We ran r2SCAN+rVV10 on a substrate-free film of 5 cation planes cleaved parallel to (111) from a rhombohedral HfO2 crystal (R3) (indexed on a 5.1 × 5.1 × 5.1 Å cell, with 1 HF taken up on each face per 44 Å² cell, faces named by its polarization as cut) (remark: not checked against measurements) and found that its bulk energy of the parent phase with respect to monoclinic P21/c bulk is 189.1 meV per cation.